With r2SCAN, we obtain for the F-H pair (F off-centre on a vacant Ru site and interstitial H) in Ru (P63/mmc) (96-site supercell, 2.04 Å apart, sharing no host neighbours, F beside 4 Ru, H beside 3 Ru) a relaxation volume difference ΔΩ_rel (pair minus sum of isolated defects) of -0.8 Å3, a largest displacement among the host lattice atoms of 0.07 Å, a net Bader charge of fluorine of -0.70 e, a d_min(F-Ru) of 2.26 Å, a distance of the fluorine atom from its nominal lattice position of 0.74 Å and a net Bader charge of hydrogen of -0.15 e.
With TASK, we obtain for interstitial H near SiO₂-covered polar faces of Al₀.₂₅Ga₀.₇₅N (3.6 Å from interface 2 into the amorphous SiO₂ layer, N-polar Al₀.₂₅Ga₀.₇₅N(000-1) in contact with a-SiO₂, +1 charge state bonded to 1 O, -1 charge state bonded to 1 Ga) (remark: one site in one model; includes a wider rearrangement of the stack; the same calculation in HSE06 missed its lab check) a thermodynamic charge transition level ε(+1/-1) referenced to the Al₀.₂₅Ga₀.₇₅N valence band maximum of 2.69 eV.
Calculations on the transition state of the gas-phase reaction MoCp2 + SiF(OH)(OSiH3)2 → MoH(OSiF(OSiH3)2)Cp2 (triplet path; second reactant: a molecular model of a silanol beside a fluoride; surface modeled: silica) with ωB97X-D3(BJ) yield an interatomic distance R(H-O) of the cleaving bond of 1.62 Å, a Mayer bond order for the H-O bond being cleaved of 0.11, a length of the forming Mo–H bond of 1.69 Å, a BO_Mayer(Mo–H) of the forming bond of 0.69, a length of the forming Mo–O bond of 2.87 Å and a BO_Mayer(Mo–O) of the forming bond of 0.16.
With rev-vdW-DF2, we obtain for CCHCHCC adsorbed on Al/Co-terminated CoAl(110) precovered with 13.2 Al per nm² (0.91 nm² cell) an adsorbate net charge from Bader charge analysis of -3.03 e, a ΔΦ_ads of -0.39 eV and a highest adsorbate normal-mode frequency (harmonic approximation) of 3082 cm-1.
Calculations on CH3CH2I adsorbed on Mo(110) precovered with 1.1 PhMe per nm² (simulation cell of 1.75 nm² in the surface plane) with rev-vdW-DF2 (remark: this method missed its lab check on clean surfaces) yield an E_ads (negative if bound) of -1.31 eV.
Calculations on the recoil ejection of Cl from the surface of Si(110) with an on-top H monolayer (one per top Si) plus an additional 0.8 HCl per nm² (T = 0 K, cell area A = 1.25 nm², outward recoil ⊥ surface, Cl bound to 1 surface Si, height −0.85 Å relative to the topmost atom) with r2SCAN yield a Cl–Si internuclear separation for the bond holding it to the surface before the recoil is applied of 2.09 Å and an atoms-in-molecules (AIM) charge on the kicked Cl before the impulse of -0.75 e.
Calculations on the complex formed by Sn on the Si site and S on the O site in alpha-quartz silica (charge -1, spin 1/2, about C1 symmetry, nucleus: S with 1 Si at 2.04 Å and 1 Sn at 2.49 Å, part of the defect, 2.49 Å from the atom with the most spin) with PBEsol on HSE06 geometries yield a ³³S nuclear quadrupole coupling constant of 19.8 MHz and a spin density integrated over the atom's Voronoi cell of 0.280 electrons.
Calculations on an In atom (bonded to 5 O; 3.56 Å from the defect) at interstitial H (charge +1; as a hydroxyl; nearest metals Ga at 2.5 Å, Ga at 2.6 Å, Ga at 2.8 Å, Ga at 2.9 Å and In at 3.1 Å) in In-Ga-O in the amorphous phase (In:Ga at. ratio 1:2) with LAK on r2SCAN geometries (remark: such values missed their lab check, which had only other elements; a learned potential made the glass; includes a lasting rearrangement of the glass) yield a ¹¹⁵In nuclear quadrupole coupling constant (C_Q) of 210 MHz.
With r2SCAN, we obtain for B diffusion along the coincidence interface of Rh(111) with N-terminated WC-type TaN(0001) (matched at 16:13 surface cells, rotated by 13.9°, TaN strained by 1.5% and 1.5%) (remark: this method missed its lab check; an idealized interface) an Ea along [-101], with any defect formation energy included of 1.55 eV, an Ea along [1-21], with any defect formation energy included of 1.55 eV, a change in diffusion activation energy from bulk to boundary (direction of lowest activation energy) of -0.62 eV and an activation energy of the triple product sδD_gb minus that of bulk diffusion (easiest direction) of -0.86 eV.
Calculations on heavily aluminum-doped 4H-SiC (P6_3mc) with 0.781% carbon-site substitution (3.8×10²⁰ cm⁻³) (neutral dopant in a periodic supercell, quasi-cubic site with 4 Si neighbors, undoped r2SCAN lattice parameters, 3m site symmetry, without SOC) with TASK on r2SCAN geometries (remark: not checked against measurements; another form is close in energy, and other methods may prefer it; one dopant per cell can't show mixed charge states) yield a number of mobile carriers per dopant in the bands of the host of 0.00.
Calculations on MoF₆(ads) → MoF₅(ads) + F(ads) on Mo₃Si(110) (Si termination, H precoverage 14.8 nm⁻²) (simulation cell of 1.35 nm² in the surface plane) with harmonic transition-state theory on RPBE//rev-vdW-DF2 (remark: may be too fast, as any rise to the separated fragments isn't counted) yield a log10 of the rate constant of the forward reaction in s⁻¹ at 200 °C of 10.4, a log10 of the rate constant of the forward reaction in s⁻¹ at 300 °C of 10.8 and a log10 of the rate constant of the forward reaction in s⁻¹ at 400 °C of 11.0.
Calculations on the complex formed by an interstitial H atom and Ga on the Ti site in rutile titanium dioxide (P4₂/mnm) (charge -1, spin 1/2, about C1 symmetry, nucleus: O with 3 Ti at 1.86 to 2.04 Å, 2.04 Å from the atom with the most spin) with DD-PBE0 on HSE06 geometries yield an isotropic hyperfine interaction with the oxygen-17 nucleus of 5.20 MHz, an electron–nuclear dipolar coupling constant T for ¹⁷O (A∥ = A_iso + 2T) of -2.52 MHz and a spin density integrated over the atom's Voronoi cell of 0.013 electrons.
With HSE06 on r2SCAN geometries, we obtain for an O atom (bonded to 2 In and 1 Zn; 3.15 Å from the defect) at an O vacancy holding one H (charge +1; as H on metal; the missing O was bonded to 4 In; nearest metals In at 2.0 Å, In at 2.4 Å, In at 2.4 Å, In at 2.9 Å and In at 3.4 Å) in In-Zn-O in the amorphous phase (In:Zn at. ratio 5:1) (remark: such values missed their lab check; a learned potential made the glass) a C_Q (e²qQ/h) of ¹⁷O of 5.45 MHz.
Calculations on Nb on Sn's site next to a vacancy of Sn in rutile SnO2 (P42/mnm) (charge -2, spin 1/2, about C1 symmetry, nucleus: Sn with 6 O at 1.94 to 2.10 Å, 4.73 Å from the atom with the most spin) with PBEsol on HSE06 geometries yield a spin density integrated over the atom's Voronoi cell of 0.000 electrons.
With r2SCAN, we obtain for the complex formed by the B vacancy and C on the As site in cubic boron arsenide (charge 0, C3v symmetry, local vibrational mode: the 2nd highest of 5, mostly of atoms other than the defect's C, 2-fold degenerate, in a phonon gap) (remark: its lab check passed, but had no case like this; a nearby empty level may soften the modes too much; another spin is lower in r2SCAN; less sure, as it changed much with one k-point) a harm. freq. of 532 cm-1.
With r2SCAN, we obtain for the complex formed by Ti on the Si site and P on the C site in 4H-silicon carbide (4H polytype, charge +1, on the C site with 4 Si at 1.89 Å and the Si site with 4 C at 1.88 to 1.89 Å, atom: P with 3 Si at 2.16 Å and 1 Ti at 2.39 Å, part of the defect) a ground-state q_Bader(P) of -1.81 e.
With HSE06 on r2SCAN+rVV10 geometries, we obtain for the 2H polytype of MoS₂ (P63/mmc) with iodine replacing 6.25% of the sulfur (2.3×10²¹ dopant atoms per cm³) (bulk layered host at its undoped r2SCAN+rVV10 lattice constants, regularly spaced neutral dopants, without spin-orbit effects) (remark: not checked against measurements) an EF − E_CBM of the pure host at equal electron concentration with a homogeneous compensating background charge of 0.184 eV.
With PBE0-D3(BJ) on r2SCAN+rVV10 geometries, we obtain for one CO2 molecule in amorphous-phase TiSi₂O₆ (most stable site in a single supercell, center 3.13 Å from the nearest unperturbed host atom, shortest guest–host distance d(O–Ti) = 2.54 Å) (remark: not checked against measurements; a learned potential made the glass; for the intact gas, which may also react with the glass) a dissolution energy (referenced to the free gas, negative if favorable) of -0.52 eV.
Calculations on Mg on Ga's site next to a vacancy of As in zinc-blende GaAs (F-43m) (in its lowest form at each charge) with HSE06 (remark: the spin is unsure) yield an ε(−/2−) − Ev of 1.07 eV, a shift per unit pressure of the (-1/-2) defect level measured from the valence band edge, ET − EV of -18 meV/GPa and a pressure coefficient of EC − ε(-1/-2) of 135 meV/GPa.
Calculations on the dissociation of adsorbed CH₃CH(CH₂)NC(CH₃)NCH(CH₃)CH₃ into adsorbed CH₃CH(CH₂)NC(CH₂)NCH(CH₃)CH₃ and H on Ni/Si-terminated NiSi(010) (b < a < c setting) with r2SCAN+rVV10//rev-vdW-DF2 (remark: the same calculation in rev-vdW-DF2 missed its lab check) yield an intrinsic activation energy of the surface step, from the adsorbed reactant of 0.77 eV.
With DD-PBE0 on HSE06 geometries, we obtain for Si on Hf's site next to a vacancy of O in HfO2 (Pca21) (charge -1, spin 1/2, on the O site with 3 Hf at a mean 2.10 Å, about C1 symmetry, nucleus: O with 1 Si at 1.75 Å and 2 Hf at 2.08 to 2.24 Å, 1.75 Å from the atom with the most spin) (remark: the electron may be partly the host's own; the sign means little, as η is near 1) a ¹⁷O quadrupolar coupling constant CQ of -2.92 MHz.
Calculations on the reaction Si2H6* → 2 SiH3* on Si-terminated tetragonal WSi2(112) precovered with 14.5 Si per nm² (simulation cell of 1.24 nm² in the surface plane) with rev-vdW-DF2 (remark: this method missed its lab check on clean surfaces' barriers; the surface itself rearranges; the layer rearranges into a lower form than its reference; an adsorbed state may be short-lived; the search may have missed a lower arrangement of the layer) yield an intrinsic activation energy of the surface step, from the adsorbed reactant of 1.01 eV.
Calculations on C on B's site next to interstitial H in BN (F-43m) (charge -1, spin 1/2, about Cs symmetry, nucleus: B with 4 N at 1.54 to 1.57 Å, 2.43 Å from the atom with the most spin, mean of 2 alike) with HSE06 (remark: this charge is never the stable one; in a test radical the isotropic part was over 25% off the all-electron value) yield a ¹¹B Fermi contact term A_iso of 17.1 MHz and a dipolar hyperfine coupling T of ¹¹B (A∥ = a_iso + 2T) of 1.95 MHz.
Calculations on gaseous FeBr (name: iron monobromide) with G0W0@ωB97X-D3(BJ)//ωB97X-D3(BJ) (remark: not checked against measurements; a ground state's spin is unsure) yield an ionisation energy of occupied level 1, counted from the highest, degenerate levels grouped of 8.0 eV, an ionisation energy of occupied level 2, counted from the highest, degenerate levels grouped of 10.4 eV, an ionisation energy of occupied level 3, counted from the highest, degenerate levels grouped of 10.5 eV, an ionisation energy of occupied level 4, counted from the highest, degenerate levels grouped of 10.5 eV, an ionisation energy of occupied level 5, counted from the highest, degenerate levels grouped of 11.8 eV and an ionisation energy of occupied level 6, counted from the highest, degenerate levels grouped of 11.9 eV.
Calculations on O on Se's site next to a vacancy of Se in 2H-WSe2 (P63/mmc) (2H polytype, at the measured lattice, charge 0, C3v symmetry, local vibrational mode: the highest of 2) with PBEsol yield a harm. freq. of 556 cm-1.
With HSE06 on r2SCAN geometries, we obtain for an H atom (neighbours Ga at 1.66 Å (which has 3 O), Zn at 1.76 Å (3 O); nearest O at 2.64 and 2.77 Å) at an O vacancy holding one H (charge +1; as H on metal; the missing O was bonded to 1 Ga and 2 Zn; nearest metals Ga at 1.7 Å, Zn at 1.9 Å, Zn at 3.3 Å, Zn at 3.3 Å and Ga at 3.3 Å) in Ga-Zn-O in the amorphous phase (Ga:Zn at. ratio 1:2) (remark: such values missed their lab check, which had only other elements; a learned potential made the glass) a ²H quadrupole coupling constant C_Q of 0.083 MHz and an asymmetry parameter of the nuclear quadrupole interaction of 0.12.
Calculations on the reaction Zr(CH3)2* + H* → Zr(CH3)* + CH4* on Si-terminated ZrSi2(021) (axes c < a < b) with harmonic transition-state theory on r2SCAN+rVV10//rev-vdW-DF2 (remark: the same calculation in rev-vdW-DF2 missed its lab check on barriers; the saddle is only one stage's, and another may be higher; DFT didn't follow the whole path) yield a log10 of the forward reaction rate per site in s⁻¹ at unit coverages and 200 °C of 0.8, a log10 of the forward reaction rate per site in s⁻¹ at unit coverages and 300 °C of 3.1, a log10 of the forward reaction rate per site in s⁻¹ at unit coverages and 400 °C of 4.6 and a log10 of the reverse rate constant in s⁻¹ at 300 °C, per site at unit coverages of 2.4.
With HSE06, we obtain for an O vacancy near the interface of SiO₂ on polar GaN surfaces (3.0 Å into the amorphous SiO2 from interface 1, the Ga face, (0001), of GaN against SiO2, total charge +1, reaction: Si-H-Si → Si-Si + H on a nearby anion) (remark: one path at one site in one model; not checked against measurements) a barrier for the forward reaction of 2.23 eV.
With harmonic transition-state theory on optB88-vdW//rev-vdW-DF2, we obtain for the reaction Ta((CH3)3CN)(HN(CH3)2)(NH2)* → Ta((CH3)3CN)(NH2)* + HN(CH3)2* on N-terminated ε-TaN(10-11) (remark: the same calculation in rev-vdW-DF2 missed its lab check on barriers; the saddle is mainly another motion than the bond's breaking) a log10 of the rate constant of the forward reaction in s⁻¹ at 200 °C of -0.9, a log10 of the rate constant of the forward reaction in s⁻¹ at 300 °C of 1.8, a log10 of the rate constant of the forward reaction in s⁻¹ at 400 °C of 3.6 and a log10 of the reverse rate constant in s⁻¹ at 300 °C, per site at unit coverages of -2.9.
With HSE06, we obtain for Na on the Bi site in Aurivillius-phase strontium bismuth tantalate (Cmc2₁) (Δμi = 0 for all elements, relative to the elemental phases) (remark: not checked against measurements) a defect formation energy at mid-gap of 0.23 eV, a thermodynamically stable charge state at EF = E_VBM + Eg/2 of -2 e and a formation energy E_f of the defect with charge -2 for a Fermi level at the top of the valence band of 3.99 eV.
With r2SCAN+rVV10, we obtain for the etch step (*N)3Si(NH2) + HCl(g) → (*N)3SiCl + NH3(g) (HCl replacing NH2) on NH₂/NH-terminated β-Si₃N₄(10-10) (4.5 NH₂/nm², 4.5 NH/nm²) (periodic slab with a lateral area of 1.32 nm²) (remark: this method missed its lab check on barriers; a higher saddle may lie on the way; a lower path may exist; the saddle covers only a later part of the step; the saddle covers only part of the step) a reverse activation energy relative to the adsorbed products of 0.56 eV.
Calculations on an O atom (of a hydroxyl; neighbours In at 2.17 Å (which has 6 O), In at 2.20 Å (6 O); H at 0.972 Å; 0.97 Å from the defect) at interstitial H (charge -1; as a hydroxyl; nearest metals In at 2.4 Å, In at 2.6 Å, In at 2.8 Å, In at 2.8 Å and In at 3.5 Å) in In-Ga-O in the amorphous phase (In:Ga at. ratio 3:1) with HSE06 on r2SCAN geometries (remark: such values missed their lab check; a learned potential made the glass; it may ionize in a larger cell; metals trap two of the electrons, and in HSE06 such forms are almost never as stable as charge +1; includes a lasting rearrangement of the glass; the sign means little, as η is near 1) yield a C_Q (e²qQ/h) of ¹⁷O of -6.02 MHz and an asymmetry parameter of the nuclear quadrupole interaction of 0.95.